DFT results

- CaAu4Cd2 (I4/mmm): v2-sregTM calculated band-gap energy 0.00 eV
- cubic RhGaSb (F-43m), neutral gallium-on-antimony antisite (Ga_{Sb}), supercell size: 24 atoms: PBEsol near-Fermi-level density of states (DOS, window half-width ≈ 0.4 eV) 0.449 states/eV per atom
- orthorhombic ordered CdTe0.5Se0.5 (Pmc2_1): r2SCAN calculated band-gap energy 1.01 eV
- RbLiCdS2 (I-4m2), neutral Li vacancy, 25-atom cell, from the pure elements: r2SCAN formation energy E_f 3.30 eV
- trigonal TiNbWN3 (P3m1), neutral nitrogen vacancy (V_{N}) (next to 3 Nb and 3 Ti), supercell size: 24 atoms, reference: pure elements: GAM formation energy E_f 3.01 eV
- chalcopyrite CuBS2, substitutional bismuth impurity at the copper site (Bi_{Cu}), sublattice concentration 1/8: PBEsol (remark: doubtful: the moment doesn't fit the electron count, so bands are partly filled on this k-mesh) net spin magnetization integrated over the cell 0.575 Bohr magnetons, maximum atom-resolved spin moment 0.072 Bohr magnetons
- triclinic ordered In0.5Al0.5Se (100) surface (P-1), film 14.8 angstroms in thickness: HISS EA 3.75 eV
- tetragonal ScTiSi (P4/nmm): PBEsol near-Fermi-level density of states (DOS, window half-width ≈ 0.2 eV) 0.888 states/eV per atom, VRH shear modulus G 53.84 GPa, Hill-averaged Young's modulus 138.6 GPa, single-crystal elastic constant C11 145.8 GPa, single-crystal elastic constant C12 104.7 GPa, single-crystal elastic constant C13 63.01 GPa